rearranged, otherwise clean β-Ga2O3(010) slab with HBr adsorbed at an areal density of 10.2 nm⁻², A = 1.37 nm² per surface cell by r2SCAN+rVV10 (remark: a rebuilt layer, which a real surface needn't reach) → number of back bonds broken in the simulation cell 14
Si3N4(10-10) (β phase, clean surface + 4.5 adsorbed HF per nm²), A = 1.32 nm² per surface cell by r2SCAN+rVV10 (remark: a rebuilt layer, which a real surface needn't reach) → number of back bonds broken in the simulation cell 3
initially unpassivated molybdenum (110) surface with bromine adsorbed to an areal density of 7.2 atoms/nm², A = 0.84 nm² per surface cell by r2SCAN+rVV10 → number of back bonds broken in the simulation cell 0.0
monoclinic HfO2 (-111), hydroxylated to 2.3 terminal and 2.3 bridging OH per nm², with 3.1 HCl adsorbed per nm², A = 1.31 nm² per surface cell by r2SCAN+rVV10 (remark: a rebuilt layer, which a real surface needn't reach) → number of back bonds broken in the simulation cell 1
initially bare Al(110), after adsorbing 13.3 S per nm², 0.90 nm² cell by r2SCAN+rVV10 (remark: a rebuilt layer, which a real surface needn't reach) → number of back bonds broken in the simulation cell 42
AlN(10-10), with one OH on each top Al and one H on each top N, after replacing 6.5 OH per nm² by Cl, A = 0.93 nm² per surface cell by r2SCAN+rVV10 (remark: the starting surface has a lower form) → number of back bonds broken in the simulation cell 0.0
rearranged model of free-OH-bearing amorphous SiO2 with HCl adsorbed at an areal density of 5.5 nm⁻², A = 1.45 nm² per surface cell by r2SCAN+rVV10 (remark: a rebuilt layer, which a real surface needn't reach; one patch of a glass that a learned potential made) → number of back bonds broken in the simulation cell 11
bare RuAl(110) following chlorine adsorption, 4.0 × 10¹⁴ cm⁻² Cl added, A = 1.00 nm² per surface cell by r2SCAN+rVV10 (remark: r2SCAN+rVV10's magnetism here may be an artefact) → number of back bonds broken in the simulation cell 0.0